First-principles data

r²SCAN+rVV10 gives CdAs2H6I2 [No. 12] a formation enthalpy of -0.13 eV atom⁻¹.

r²SCAN+rVV10 predicts that CsSbSe2 [No. 14] has a formation enthalpy of -0.85 eV atom⁻¹.

r²SCAN predicts that silver magnesium indium telluride (AgMg2InTe4) [No. 11] has a formation enthalpy of -0.58 eV atom⁻¹.

r²SCAN gives indium hafnium sulfide (InHfS2) [No. 166] a formation enthalpy of -1.30 eV atom⁻¹.

When LaB6 (Pm-3m) is measured, the formation enthalpy is -400 kJ/mol (cubic hexaboride). r²SCAN predicts that LaB6 (lanthanum hexaboride) [No. 221] has a formation enthalpy of -0.63 eV atom⁻¹.

r²SCAN gives lanthanum gold oxide (LaAuO2) [No. 166] a formation enthalpy of -2.37 eV atom⁻¹.

r²SCAN+rVV10 predicts that Li2HfBr6 [P-31m] has a formation enthalpy of -1.63 eV atom⁻¹.

r²SCAN predicts that ZrIr3B4 [P63/m] has a formation enthalpy of -0.57 eV atom⁻¹.

r²SCAN+rVV10 predicts that Hg3SiO5 [No. 2] has a formation enthalpy of -1.22 eV atom⁻¹.

r²SCAN+rVV10 predicts that Cu3I2Cl [No. 12] has a formation enthalpy of -0.30 eV atom⁻¹.

r²SCAN gives CaAgP3O9 [No. 2] a formation enthalpy of -2.37 eV atom⁻¹.

r²SCAN gives PrFeB4 [Pbam] a formation enthalpy of -0.41 eV atom⁻¹.

r²SCAN+D4 predicts that LaNBr [No. 12] has a formation enthalpy of -1.82 eV atom⁻¹.

r²SCAN predicts that Ba3PH3 [No. 167] has a formation enthalpy of -0.74 eV atom⁻¹.

r²SCAN+rVV10 gives Li13Ta4O16F [No. 87] a formation enthalpy of -2.75 eV atom⁻¹.

GGA-PBE gives CsNi4Ga2Se2 [P4/mmm] (no spin) a formation enthalpy of -0.45 eV atom⁻¹.